DFT results

Ba<sub>3</sub>CaRu<sub>2</sub>O<sub>8</sub>Cl in P1, far configuration; r²SCAN (remark: doubtful: the cells may be in different spin or electronic states, so their differences needn't come from the stated change); defect–defect interaction energy (negative if attractive) -2.147 eV
In<sub>15</sub>Ga<sub>9</sub>Te<sub>12</sub>As<sub>2</sub>Se<sub>10</sub> in Cm, near configuration; MACE-MPA-0 (machine-learned potential) (remark: doubtful: it includes the strain energy of another functional's geometry); defect–defect interaction energy (negative if attractive) -0.238 eV